DFT-r2SCAN run on Al3Sr (Pmmn, No. 59) finished: R at λ = 450 nm = 65 %, R at λ = 550 nm = 62 %, R at λ = 633 nm = 61 %, R at λ = 650 nm = 61 %
DFT-r2SCAN run on Ga4ZnCu3Sr2 (P-4m2, No. 115) finished: resistivity × MFP, worst axis = 21.2 ×10⁻¹⁶ Ω m²